First-principles data

* ZnNiHfO4 (Imma): r2SCAN+U hole effective mass along [100] 0.76 m0, hole effective mass along [010] 36 m0
* K3MnCr2S6 (C2/m): r²SCAN hole effective mass along [010] 2.2 m0, effective mass of holes at an angle of 17° to [101] 3.4 m0, effective mass of holes at an angle of 7° to [10−1] 9.9 m0